Simulation summary

| formula | space group | theory | average interband ε$_{2}$ from 800 to 2500 nm | mean absorption cross section per unit volume of a small sphere in water at wavelengths from 700 to 1350 nm [μm² per μm³] | mean absorption cross section per unit volume of a small sphere in water at wavelengths from 400 to 700 nm [μm² per μm³] |
|---|---|---|---|---|---|
| Zr$_{6}$CN$_{2}$ | P4$_{2}$/mnm | r²SCAN | 22.6 | 7.6 | 16.5 |
| Ni$_{3}$Sn$_{4}$ | C2/m | r²SCAN | 36.6 | 4.9 | 13.3 |
| inverse Heusler Fe$_{2}$CoSi | - | r²SCAN | 10.3 | 5.0 | 12.9 |
| Ca$_{8}$MnFe$_{2}$N$_{8}$ | C2/m | r²SCAN | 5.7 | 6.7 | 8.4 |
| Ba$_{2}$ScAs$_{2}$ | Ibam | r²SCAN | 7.0 | 7.6 | 7.1 |
| SrPd2Sb2 | P4/nmm | r²SCAN | 34.9 | 5.9 | 30.3 |
| Nb2Te | P4/nmm | r²SCAN | 34.9 | 4.2 | 12.5 |
| TbPd2Si2 (terbium palladium silicide) | I4/mmm, no. 139 | r²SCAN | 27.1 | 5.9 | 26.8 |
| Sr$_{2}$Zn$_{2}$Al | Immm | r²SCAN | 28.1 | 5.2 | 22.4 |
| Y$_{4}$Ni$_{2}$GaGe$_{4}$ | C2/m | r²SCAN | 28.7 | 4.94 | 14.2 |
| Sc2Mo | P4/nmm | r²SCAN | 45.4 | 5.4 | 15.2 |
| La$_{4}$ZnTe$_{3}$ | Cmmm | r²SCAN | 23.2 | 13.1 | 18.8 |